crystal  space group  case  theory  remark  electron effective mass m* [m_0]
hexagonal tungsten(IV) selenide  P-6m2, hexagonal  shear strain of +3.6% between the [11-20] and [1-100] directions  mTASK  doubtful  0.46
monoclinic Cs2InSb  P21/m, monoclinic  -0.5% [010] uniaxial strain  HSE06  doubtful  0.60
chalcopyrite silver gallium disulfide  -  -  PBEsol  -  0.13
monoclinic C34H22S4  C2/m, monoclinic  -  HSE06+D3(BJ)  doubtful: the cell may not be fully relaxed  1.79
tetragonal AlBiHfPt2Zr  I-4, tetragonal  -  PBEsol  -  0.67
triclinic C2N2Se2Sn  P-1, triclinic  -  HLE16  doubtful  1.75
Cs6RbKAu4P4  Cm  -  LDA  -  0.37
trigonal CdSe4Te2Zn5  P31m, trigonal  +1.6% biaxial strain parallel to (0001)  LDA  -  0.07